amorphous In-Zn mixed oxide with a molar In-to-Zn ratio of 2:1, Zn atom (bonded to 3 O; to 4 O without the defect; 2.39 Å from the defect) at an O vacancy with one H 3.1 Å away (charge -1; as H on metal; the missing O was bonded to 3 In; the metals nearest to the vacant site are In at 1.5 Å, In at 2.1 Å, In at 2.4 Å, Zn at 2.4 Å and In at 3.6 Å) by HSE06 on r²SCAN geometries (remark: such values missed their lab check; a learned potential made the glass; it may ionize in a larger cell; metals trap two of the electrons, and in HSE06 such forms are almost never as stable as charge +1; includes a lasting rearrangement of the glass) → quadrupole coupling C_Q of ⁶⁷Zn 46.5 MHz
amorphous In-Zn oxide (In:Zn = 1:1), Zn atom (neighbours O at 1.87, 1.95 and 2.12 Å; H at 1.71 Å; nearest metal In at 2.88 Å; 1.71 Å from the defect) at an O vacancy holding one H (charge +1; as H on metal; the missing O was bonded to 2 In and 2 Zn; nearest metals Zn at 1.9 Å, In at 2.1 Å, In at 2.2 Å, Zn at 2.3 Å and Zn at 3.0 Å) by LAK on r²SCAN geometries (remark: such values missed their lab check; a learned potential made the glass) → quadrupole coupling C_Q of ⁶⁷Zn -26.5 MHz, field-gradient asymmetry η 0.60
amorphous indium gallium zinc oxide with an atomic ratio of In:Ga:Zn = 2:1:3, Zn atom (bonded to 4 O at 1.91 to 2.17 Å), quenched structure 5, no defects by LAK on r²SCAN geometries (remark: such values missed their lab check; a learned potential made the glass) → quadrupole coupling C_Q of ⁶⁷Zn -28.0 MHz
amorphous Ga-Zn mixed oxide with a molar Ga-to-Zn ratio of 1:5, Zn atom (bonded to 4 O; 3.49 Å from the defect) at interstitial H (charge -1; as H on metal; nearest metals Zn at 1.6 Å, Zn at 1.7 Å, Zn at 3.1 Å, Zn at 3.5 Å and Ga at 3.5 Å) by HSE06 on r²SCAN geometries (remark: such values missed their lab check; a learned potential made the glass; usually not the lowest form at this charge; includes a lasting rearrangement of the glass; the sign means little, as η is near 1) → quadrupole coupling C_Q of ⁶⁷Zn -8.6 MHz
amorphous Ga-Zn mixed oxide with a molar Ga-to-Zn ratio of 1:1, Zn atom (bonded to 4 O; 2.85 Å from the defect) at interstitial H (charge -1; as H on metal; nearest metals Ga at 1.5 Å, Zn at 2.8 Å, Zn at 2.9 Å, Ga at 3.1 Å and Ga at 3.2 Å) by LAK on r²SCAN geometries (remark: such values missed their lab check; a learned potential made the glass; usually not the lowest form at this charge) → quadrupole coupling C_Q of ⁶⁷Zn -24.3 MHz
amorphous Ga-Zn mixed oxide with a molar Ga-to-Zn ratio of 1:2, Zn atom (bonded to 4 O; to 5 O without the defect; 2.38 Å from the defect) at an O vacancy (charge 0; the missing O was bonded to 1 Ga and 3 Zn; nearest metals Zn at 1.4 Å, Ga at 1.7 Å, Zn at 1.9 Å, Zn at 2.4 Å and Zn at 3.4 Å) by LAK on r²SCAN geometries (remark: such values missed their lab check; a learned potential made the glass) → quadrupole coupling C_Q of ⁶⁷Zn -26.7 MHz
low-density amorphous structure of InGaZnO4 at 5.24 grams per cubic centimetre, Zn atom (bonded to 5 O; 3.42 Å from the defect) at interstitial H (charge +1; as a hydroxyl; nearest metals Ga at 2.4 Å, In at 2.6 Å, Zn at 2.7 Å, Ga at 2.9 Å and Zn at 3.4 Å) by DFT (r2SCAN) (remark: such values missed their lab check; a learned potential made the glass) → quadrupole coupling C_Q of ⁶⁷Zn 17.1 MHz, field-gradient asymmetry η 0.49
amorphous In-Zn mixed oxide with a molar In-to-Zn ratio of 1:3, Zn atom (bonded to 4 O; 3.74 Å from the defect) at an O vacancy holding two H (charge 0; as two H on metals; the missing O was bonded to 3 In and 1 Zn; nearest metals In at 1.7 Å, Zn at 2.3 Å, In at 2.4 Å, In at 2.7 Å and In at 3.6 Å) by DFT (r2SCAN) (remark: such values missed their lab check; a learned potential made the glass; the sign means little, as η is near 1) → quadrupole coupling C_Q of ⁶⁷Zn -22.8 MHz, field-gradient asymmetry η 0.91
amorphous indium gallium zinc oxide with an atomic ratio of In:Ga:Zn = 5:1:6, Zn atom (neighbours O at 1.95, 1.97 and 1.98 Å; H at 1.66 Å; nearest metal Zn at 2.92 Å; 1.66 Å from the defect) at an O vacancy holding two H (charge +2; as one H on metal and a hydroxyl; the missing O was bonded to 1 In and 2 Zn; nearest metals Zn at 1.9 Å, Zn at 2.0 Å, In at 2.2 Å, Zn at 2.7 Å and Zn at 3.1 Å) by LAK on r²SCAN geometries (remark: such values missed their lab check; a learned potential made the glass) → quadrupole coupling C_Q of ⁶⁷Zn 11.9 MHz, field-gradient asymmetry η 0.73
amorphous In-Zn mixed oxide with a molar In-to-Zn ratio of 1:2, Zn atom (bonded to 4 O at 1.94 to 2.27 Å), quenched structure 3, no defects by LAK on r²SCAN geometries (remark: such values missed their lab check; a learned potential made the glass) → quadrupole coupling C_Q of ⁶⁷Zn 35.3 MHz
amorphous indium gallium zinc oxide with an atomic ratio of In:Ga:Zn = 3:1:2, Zn atom (bonded to 4 O; 2.95 Å from the defect) at interstitial H (charge -1; as H on metal; nearest metals Zn at 1.6 Å, Zn at 1.8 Å, Zn at 3.0 Å, Zn at 3.6 Å and Ga at 3.7 Å) by HSE06 on r²SCAN geometries (remark: such values missed their lab check; a learned potential made the glass; usually not the lowest form at this charge; includes a lasting rearrangement of the glass) → quadrupole coupling C_Q of ⁶⁷Zn -28.1 MHz
amorphous In-Zn mixed oxide with a molar In-to-Zn ratio of 1:5, Zn atom (bonded to 4 O; to 5 O without the defect; 2.42 Å from the defect) at interstitial H (charge -1; as a hydroxyl; nearest metals Zn at 2.4 Å, Zn at 2.5 Å, Zn at 2.7 Å, Zn at 2.8 Å and In at 2.8 Å) by HSE06 on r²SCAN geometries (remark: such values missed their lab check; a learned potential made the glass; it may ionize in a larger cell; metals trap two of the electrons, and in HSE06 such forms are almost never as stable as charge +1; includes a lasting rearrangement of the glass) → quadrupole coupling C_Q of ⁶⁷Zn 20.0 MHz
amorphous In-Ga-Zn oxide (In:Ga:Zn = 1:1:2), Zn atom (bonded to 4 O; to 5 O without the defect; 3.35 Å from the defect) at an O vacancy with one H 2.1 Å away (charge -1; as H on metal; the missing O was bonded to 2 Ga and 1 Zn; the metals nearest to the vacant site are Ga at 1.4 Å, Ga at 1.4 Å, Zn at 2.1 Å, In at 3.1 Å and Zn at 3.1 Å) by LAK on r²SCAN geometries (remark: such values missed their lab check; a learned potential made the glass; metals trap two of the electrons, and in HSE06 such forms are almost never as stable as charge +1) → quadrupole coupling C_Q of ⁶⁷Zn -18.9 MHz
amorphous indium gallium zinc oxide with an atomic ratio of In:Ga:Zn = 1:1:4, Zn atom (bonded to 5 O; 3.85 Å from the defect) at an O vacancy holding one H (charge +1; as H on metal; the missing O was bonded to 1 Ga and 2 Zn; nearest metals Ga at 1.8 Å, Zn at 2.1 Å, Zn at 2.8 Å, Zn at 3.2 Å and Zn at 3.3 Å) by DFT (r2SCAN) (remark: such values missed their lab check; a learned potential made the glass) → quadrupole coupling C_Q of ⁶⁷Zn 16.5 MHz, field-gradient asymmetry η 0.77
amorphous indium gallium zinc oxide with an atomic ratio of In:Ga:Zn = 3:1:1, Zn atom (bonded to 4 O; 2.56 Å from the defect) at interstitial H (charge +1; as a hydroxyl; nearest metals In at 2.4 Å, Zn at 2.6 Å, In at 2.6 Å, In at 2.9 Å and Ga at 3.0 Å) by DFT (r2SCAN) (remark: such values missed their lab check; a learned potential made the glass) → quadrupole coupling C_Q of ⁶⁷Zn -15.4 MHz, field-gradient asymmetry η 0.69
amorphous indium gallium zinc oxide with an atomic ratio of In:Ga:Zn = 1:3:2, Zn atom (bonded to 3 O; to 4 O without the defect; 1.55 Å from the defect) at an O vacancy (charge 0; the missing O was bonded to 2 Ga and 2 Zn; nearest metals Zn at 1.5 Å, Ga at 1.5 Å, Zn at 2.3 Å, Ga at 2.3 Å and Ga at 3.5 Å) by HSE06 on r²SCAN geometries (remark: such values missed their lab check; a learned potential made the glass; the sign means little, as η is near 1) → quadrupole coupling C_Q of ⁶⁷Zn 19.9 MHz
amorphous indium gallium zinc oxide with an atomic ratio of In:Ga:Zn = 1:3:6, Zn atom (bonded to 4 O at 1.94 to 2.05 Å) (the lower in coupling of 2 such), quenched structure 7, no defects by r²SCAN with semicore states (remark: such values missed their lab check; a learned potential made the glass) → quadrupole coupling C_Q of ⁶⁷Zn 9.9 MHz
amorphous indium gallium zinc oxide with an atomic ratio of In:Ga:Zn = 4:1:1, Zn atom (bonded to 4 O; 3.93 Å from the defect) at an O vacancy holding two H (charge 0; as two H on metals; the missing O was bonded to 3 In; nearest metals In at 2.1 Å, In at 2.2 Å, In at 2.2 Å, In at 3.0 Å and In at 3.4 Å) by HSE06 on r²SCAN geometries (remark: such values missed their lab check; a learned potential made the glass) → quadrupole coupling C_Q of ⁶⁷Zn -19.1 MHz
amorphous In-Ga-Zn oxide (In:Ga:Zn = 2:1:2), Zn atom (bonded to 4 O; 3.83 Å from the defect) at interstitial H (charge +1; as a hydroxyl; nearest metals Zn at 2.5 Å, Ga at 2.5 Å, Zn at 2.5 Å, In at 2.7 Å and In at 2.7 Å) by DFT (r2SCAN) (remark: such values missed their lab check; a learned potential made the glass; includes a lasting rearrangement of the glass) → quadrupole coupling C_Q of ⁶⁷Zn -20.1 MHz, field-gradient asymmetry η 0.79
amorphous indium gallium zinc oxide with an atomic ratio of In:Ga:Zn = 1:4:1, Zn atom (bonded to 5 O; to 4 O without the defect; 2.48 Å from the defect) at an O vacancy with one H 2.5 Å away (charge +1; as H on metal; the missing O was bonded to 3 Ga; the metals nearest to the vacant site are Ga at 1.8 Å, Ga at 2.2 Å, Ga at 2.3 Å, Zn at 2.8 Å and Ga at 3.1 Å) by HSE06 on r²SCAN geometries (remark: such values missed their lab check; a learned potential made the glass; the sign means little, as η is near 1) → quadrupole coupling C_Q of ⁶⁷Zn 6.7 MHz
amorphous indium gallium zinc oxide with an atomic ratio of In:Ga:Zn = 1:2:1, Zn atom (bonded to 4 O at 1.94 to 2.09 Å), quenched structure 5, no defects by LAK on r²SCAN geometries (remark: such values missed their lab check; a learned potential made the glass) → quadrupole coupling C_Q of ⁶⁷Zn -18.7 MHz
amorphous In-Ga-Zn oxide (In:Ga:Zn = 5:1:3), Zn atom (bonded to 4 O at 1.88 to 1.99 Å), defect-free, quenched sample 5 by r²SCAN with semicore states (remark: such values missed their lab check; a learned potential made the glass) → quadrupole coupling C_Q of ⁶⁷Zn -19.0 MHz